Simulation summary

| Compound | Symmetry | Theory | Result |
|---|---|---|---|
| trigonal Cs9K3Fe2W4O24 | P-3m1 | r2SCAN+U | bulk modulus 24 GPa |
| orthorhombic ZnInGa2As3Te | Cmc21 | r2SCAN meta-GGA | shear modulus 33 GPa; Young's modulus 84 GPa |
| η-Zr3V3N | - | r2SCAN meta-GGA | volume 16.1 Å³ per atom |
| rhombohedral WSb6O12 | R-3 | r2SCAN meta-GGA | volume 20.4 Å³ per atom |